adsorbed CH3CCHCCH on Si-terminated NiSi2(111) by rev-vdW-DF2 -> nearest-neighbour C_ads–Si_surf distance 1.86 angstrom, nearest-neighbour C_ads–Ni_surf distance 2.13 angstrom, largest C-C bond length inside the adsorbate 1.50 angstrom
SiClOC(CH3)(CHC(CH3)(O)) adsorption on Ni/Si-terminated NiSi(111) by rev-vdW-DF2 -> nearest-neighbour C_ads–Si_surf distance 1.96 angstrom, nearest-neighbour O_ads–Si_surf distance 1.69 angstrom, shortest adsorbate-surface Si-Si bond length 2.34 angstrom, largest C-C bond length inside the adsorbate 1.57 angstrom, d_max(C-O) within the adsorbate 1.47 angstrom, O–Si bond distance in the adsorbate 1.65 angstrom
SiCl2CH2CHCH2* on Si-terminated IrSi(011) (setting with b < a < c) by rev-vdW-DF2 (remark: some starts fell apart, so it may be short-lived) -> nearest-neighbour C_ads–Si_surf distance 1.96 angstrom, nearest-neighbour Si_ads–Ir_surf distance 2.30 angstrom, nearest-neighbour Cl_ads–Si_surf distance 2.41 angstrom, largest C-C bond length inside the adsorbate 1.58 angstrom, C–Si bond distance in the adsorbate 1.89 angstrom, d_max(Si-Cl) within the adsorbate 2.28 angstrom
CH* on Si-terminated PtSi(011) (setting with b < a < c) by rev-vdW-DF2 (remark: the surface itself rearranges) -> nearest-neighbour C_ads–Si_surf distance 1.85 angstrom, nearest-neighbour C_ads–Pt_surf distance 2.31 angstrom, C–H bond distance in the adsorbate 1.10 angstrom
adsorbed CCN on Si-terminated Mo3Si(110) by rev-vdW-DF2 -> nearest-neighbour C_ads–Si_surf distance 1.82 angstrom, nearest-neighbour C_ads–Mo_surf distance 2.19 angstrom, nearest-neighbour N_ads–Si_surf distance 1.87 angstrom, C–C bond distance in the adsorbate 1.33 angstrom, C–N bond distance in the adsorbate 1.23 angstrom
CHCHCC adsorbed on Si/Ti-terminated C54-TiSi2(131) (axes a < b < c) by rev-vdW-DF2 -> nearest-neighbour C_ads–Si_surf distance 1.90 angstrom, nearest-neighbour C_ads–Ti_surf distance 2.03 angstrom, largest C-C bond length inside the adsorbate 1.45 angstrom, d_max(C-H) within the adsorbate 1.10 angstrom
CH3CHCH2 adsorbed on Si-terminated tetragonal MoSi2(112) by rev-vdW-DF2 -> nearest-neighbour C_ads–Si_surf distance 1.92 angstrom, d_max(C-H) within the adsorbate 1.11 angstrom, largest C-C bond length inside the adsorbate 1.54 angstrom
CH3 on H-terminated Si0.5Ge0.5(100)-(2×1), with one H per dimer atom, coverage 0.82 per nm², intact by r²SCAN+rVV10 (remark: one random arrangement of the alloy; at best metastable, as a reacted form is lower in r2SCAN+rVV10; a bond of the surface opens) -> shortest interfacial C-Si bond, adsorbate C to substrate Si 1.88 angstrom, largest change in C–H bond distance upon adsorption 0.014 angstrom
CH2CH on Ru/Si-terminated RuSi(110) (CsCl prototype) by rev-vdW-DF2 -> nearest-neighbour C_ads–Si_surf distance 1.86 angstrom, nearest-neighbour C_ads–Ru_surf distance 2.22 angstrom, nearest-neighbour H_ads–Ru_surf distance 1.92 angstrom, d_max(C-H) within the adsorbate 1.16 angstrom, C–C bond distance in the adsorbate 1.42 angstrom
adsorbed C2 on Si-terminated CoSi2(111) carrying 8.1 pre-adsorbed O per nm², 1.12 nm² cell by rev-vdW-DF2 (remark: the surface itself rearranges; the layer rearranges into a lower form than its reference; an adsorbed state may be short-lived; the layer has a lower arrangement that the search missed; the search may have missed a lower arrangement of the layer; may include a further rebuilding of the surface) -> nearest-neighbour C_ads–Si_surf distance 1.82 angstrom, nearest-neighbour C_ads–Co_surf distance 2.14 angstrom, C–C bond distance in the adsorbate 1.27 angstrom
adsorbed CH3CH on Si-terminated NbSi2(10-12) by rev-vdW-DF2 -> nearest-neighbour C_ads–Si_surf distance 1.91 angstrom, nearest-neighbour C_ads–Nb_surf distance 2.55 angstrom, nearest-neighbour H_ads–Nb_surf distance 2.12 angstrom, d_max(C-H) within the adsorbate 1.15 angstrom, C–C bond distance in the adsorbate 1.55 angstrom
CH2NH adsorbed on the Si-terminated HfSi(210) surface (b < c < a) by rev-vdW-DF2 -> nearest-neighbour C_ads–Si_surf distance 1.94 angstrom, nearest-neighbour N_ads–Hf_surf distance 2.23 angstrom, C–H bond distance in the adsorbate 1.11 angstrom, C–N bond distance in the adsorbate 1.48 angstrom, N–H bond distance in the adsorbate 1.03 angstrom
adsorbed CH3C(CH2)(CH3)N on Si-terminated tetragonal WSi2(112) by rev-vdW-DF2 -> nearest-neighbour C_ads–Si_surf distance 1.94 angstrom, nearest-neighbour N_ads–Si_surf distance 1.83 angstrom, nearest-neighbour N_ads–W_surf distance 2.22 angstrom, largest C-C bond length inside the adsorbate 1.55 angstrom, C–N bond distance in the adsorbate 1.54 angstrom
Cr(CO)6/Si(100)-p(2×2), clean surface with buckled dimers, coverage 0.85 per nm², intact by r²SCAN+rVV10 -> shortest interfacial C-Si bond, adsorbate C to substrate Si 1.96 angstrom, shortest interfacial O-Si bond, adsorbate O to substrate Si 1.83 angstrom, largest change in C–O bond distance upon adsorption 0.166 angstrom, largest change in Cr–C bond distance upon adsorption 0.120 angstrom
CH3C(CH2)(CH3)N adsorbed on Si-terminated Mo5Si3(110) by rev-vdW-DF2 -> nearest-neighbour C_ads–Si_surf distance 1.96 angstrom, nearest-neighbour N_ads–Si_surf distance 1.83 angstrom, nearest-neighbour N_ads–Mo_surf distance 2.12 angstrom, largest C-C bond length inside the adsorbate 1.58 angstrom, C–N bond distance in the adsorbate 1.51 angstrom
Zr(CH2)(CH3)Cp2 adsorbed on Si-terminated ZrSi2(021) (axes c < a < b) by rev-vdW-DF2 -> nearest-neighbour C_ads–Si_surf distance 1.90 angstrom, nearest-neighbour C_ads–Zr_surf distance 2.53 angstrom, d_max(Zr-C) within the adsorbate 2.56 angstrom, largest C-C bond length inside the adsorbate 1.43 angstrom
adsorbed CN on Si/Ti-terminated Ti5Si3(0001) by rev-vdW-DF2 (remark: the program warned about an electronic state) -> nearest-neighbour C_ads–Si_surf distance 1.89 angstrom, nearest-neighbour C_ads–Ti_surf distance 2.10 angstrom, nearest-neighbour N_ads–Ti_surf distance 1.94 angstrom, C–N bond distance in the adsorbate 1.31 angstrom
CCHCHCHC adsorbate on a Sc/Si-terminated ScSi(010) slab (bulk axes c < a < b) by rev-vdW-DF2 -> nearest-neighbour C_ads–Si_surf distance 1.99 angstrom, nearest-neighbour C_ads–Sc_surf distance 2.11 angstrom, largest C-C bond length inside the adsorbate 1.44 angstrom, d_max(C-H) within the adsorbate 1.11 angstrom
adsorbed cyclo[CCCHCHCH] on the Ni-terminated δ-Ni2Si(100) surface (axes b < a < c) by rev-vdW-DF2 -> nearest-neighbour C_ads–Si_surf distance 1.89 angstrom, nearest-neighbour C_ads–Ni_surf distance 2.12 angstrom, largest C-C bond length inside the adsorbate 1.49 angstrom, C–H bond distance in the adsorbate 1.09 angstrom
CHCHC on the Co/Si-terminated CoSi(100) surface at an initial Si adatom coverage of 16.2 nm⁻², 1.17 nm² cell by rev-vdW-DF2 (remark: the surface itself rearranges; the layer rearranges into a lower form than its reference; the layer is metastable) -> nearest-neighbour C_ads–Si_surf distance 1.86 angstrom, largest C-C bond length inside the adsorbate 1.47 angstrom, C–H bond distance in the adsorbate 1.10 angstrom